Simulation summary

B2 AlPt (110), film 6.5 angstroms in thickness | DFT-r2SCAN | work function: 4.86 eV